First-principles data

RPBE on r2SCAN geometries predicts that the recoil ejection of HfCl from the surface of reconstructed bare monoclinic HfO$_2$(001) with O then replaced by 2 Cl at 2.8 per nm² (kick along the outward normal to the group HfCl as a whole with ligands that it shared with its neighbours, which has 5 Hf-O, 1 Hf-Cl and 1 Cl-Hf bonds to the surface and whose Hf lies 3.62 Å below the highest atom, 1.06 nm² cell at 0 K) (remark: not checked against measurements) has a frozen-atom removal energy (to take neutral HfCl far away with every atom frozen) of 18.45 eV.